First-principles data

CdBa2H6 [I4/mmm, no. 139], neutral Cd_{Ba} defect, 36-atom simulation cell, with respect to the elemental phases | AM05 (remark: doubtful: it includes the strain energy of another functional's geometry) | defect formation enthalpy ΔHf 2.60 eV
NiMg4B15 [Cm, no. 8], pair arrangement: intermediate | DFT-LDA (remark: doubtful: it includes the strain energy of another functional's geometry) | E_int of the pair (< 0 for attraction) -0.374 eV
Ni2MgAsO6 [R3, no. 146], neutral V_{Ni} defect (site 2 of 2), 40-atom simulation cell, with respect to the elemental phases | GGA-PBEsol | defect formation enthalpy ΔHf 1.82 eV
CoTiP (001) [Pnma, no. 62], 10.2-Å-thick slab | HISS | electronic DOS in a window of about ±0.2 eV centered on the Fermi energy 0.185 states/eV per atom
KRbSe5 [Cm, no. 8] | r²SCAN+D3(BJ) | calculated largest energy gap near the Fermi level 1.036 eV | calculated HOMO-LUMO gap 1.036 eV
In2Cu9Ti [R-3m, no. 166] | r²SCAN | lattice parameter along the a axis 4.864 Å | lattice parameter c 24.17 Å
Ta2NbW6Al3 [Immm] | HSE (remark: doubtful: it relaxed to a cell whose proportions differ from the given one's by over 8%) | average volume per atom 16.2 Å3/atom
YbIn3 [Pm-3m], (111) surface, 10.5 Å film | r²SCAN+SOC | work function 3.91 eV
NiAs-type AlAs [P63/mmc] | r²SCAN | G_Hill 41.79 GPa | VRH-averaged elastic modulus E 109.2 GPa | second-order elastic constant C11 160.4 GPa | second-order elastic constant C12 63.19 GPa | second-order elastic constant C13 54.43 GPa | second-order elastic constant C33 179.6 GPa [observed: AlAs (F-43m): shear modulus = 44 GPa, Young's modulus = 116 GPa]
lithium cuprate [C2/m, no. 12], Ni_{Li} defect, 1-in-12 replacement | GGA-PBEsol (remark: doubtful) | ΔE_sub 3.02 eV
Mn2CaBaO5 [P4/mmm, no. 123] | r²SCAN (remark: not the ground state) | net spin moment 0.89 μ_B/atom
AlGaMgSe2Te2 [C2, no. 5] | r²SCAN (remark: doubtful) | hole effective mass mh* harmonically averaged over directions 0.423 m_0
Pd6LaTe2 (100) [I4mm, no. 107], 6.2-Å-thick slab | GGA-PBEsol | work function 4.24 eV
In5Ti2 [P4/mbm, no. 127], Zr_{Ti} defect, Zr doping level: 12.5% | SCAN+rVV10 | electronic DOS in a window of about ±0.4 eV centered on the Fermi energy 0.611 states/eV per atom
LaNbMnGe2 [I-4m2] | HSE12 | net spin moment 0.60 μ_B/atom
Li8N2Te [I4_1md, no. 109], Se_{N} defect, 1-in-8 replacement | MS-PBEl (remark: doubtful: it includes the strain energy of another functional's geometry) | ΔE_sub -0.31 eV
CuNaRbAs [P2_1/m, no. 11] | AM05 | calculated largest energy gap near the Fermi level 0.835 eV | calculated HOMO-LUMO gap 0.835 eV
SnPd6Te2 [Cm, no. 8] | rev-vdW-DF2 | electronic DOS in a window of about ±0.4 eV centered on the Fermi energy 0.463 states/eV per atom
Bi2Sb2S3Se3 [Pmc21], sheet, 2 layers | rev-vdW-DF2 | calculated lowest direct bandgap 1.093 eV
Al7Mg2Ba3 [R-3m, no. 166], Hg_{Al} defect (6-fold site), 1-in-28 replacement | HSE | electronic DOS in a window of about ±0.4 eV centered on the Fermi energy 0.396 states/eV per atom
Mn2FeB2 [P4/mbm] | DFT-LDA | electronic DOS in a window of about ±0.4 eV centered on the Fermi energy 0.946 states/eV per atom | spin polarisation of the electronic states near the Fermi level 9.32 % | highest spin magnetic moment among all atomic sites 1.397 μ_B
GaInTe3 [Cmc2_1, no. 36] | r²SCAN (remark: doubtful: it includes the strain energy of another functional's geometry) | E_f -0.39 eV atom⁻¹
Cu3Au5 [Cmmm, no. 65], neutral V_{Cu} defect (next to 10 Au and 2 Cu), 32-atom cell, Au-rich growth conditions | HSE (remark: doubtful: it includes the strain energy of another functional's geometry) | defect formation enthalpy ΔHf 0.42 eV
ZnB2C8N8, neutral C vacancy (site 2 of 2) in a sheet, 19-atom cell | r²SCAN (remark: doubtful) | IP 8.98 eV
In2Ge (110) [Fm-3m, no. 225], 4.8-Å-thick slab | r²SCAN | work function 4.35 eV
TmMnO3 [Pnma], (001) surface, 5.2 Å film | GGA-PBEsol | net spin moment 1.09 μ_B/atom
CdAg2SiS3Se (010) [Cm, no. 8], 3.9-Å-thick slab | MS0 | E_vac − E_CBM 3.40 eV
Sn2As2Te5 [P-3m1, no. 164], P_{Te} defect (next to 3 As and 3 Sn), 1-in-20 replacement | r²SCAN | calculated HOMO-LUMO gap 0.000 eV
ZnCdHg2S3Se [Pm] | mBEEF | average volume per atom 25.2 Å3/atom
B8 magnesium telluride (11-20), 6.3-Å-thick slab | TASK | IP 5.66 eV
CsCl-type RhSm | OFR2 | electronic DOS in a window of about ±0.4 eV centered on the Fermi energy 2.504 states/eV per atom | spin polarisation of the electronic states near the Fermi level 79.13 % | highest spin magnetic moment among all atomic sites 5.106 μ_B
InZnLaMg (110) [F-43m, no. 216], 12.8-Å-thick slab | HSE (remark: doubtful) | work function 3.67 eV